First-principles data

Y3Mg3Pd2Cu in P-62m; r2SCAN meta-GGA; resistivity times mean free path along worst axis: 25.0 ×10⁻¹⁶ Ω m²
Y6ZnIn2 in P-62m; r2SCAN meta-GGA; resistivity times mean free path along worst axis: 107 ×10⁻¹⁶ Ω m²; spin polarisation of current: 26 %
Sc3Bi2Sb in Immm; r²SCAN+rVV10; resistivity times mean free path along worst axis: 51.3 ×10⁻¹⁶ Ω m²
Cu2AgZn6 in C2/m; r2SCAN meta-GGA; resistivity times mean free path along worst axis: 12.6 ×10⁻¹⁶ Ω m²